Computed values

H-containing amorphous SiBCN (8 at.% H, simulated as Si₂₈B₂₄N₅₄C₈H₁₀), reaction B-N + CH3OH → B-OCH3 + H-N of one molecule with one B-N bond, at one 1.45 Å bond picked for a low transition state, with the attacked B bonded to 3 N, and the leaving N to 1 H and 2 B at angles of 104° and 118° to the bond, with the molecule beside it, before it reacts | r2SCAN+rVV10 (remark: the glass is a bond-switching model) | separation between the B under attack and the departing N 1.49 Å | distance between the attacked B and the O of the molecule 1.69 Å | distance between the O of the molecule and the transferred H 1.03 Å | distance between the leaving-group nitrogen and the transferring hydrogen 2.17 Å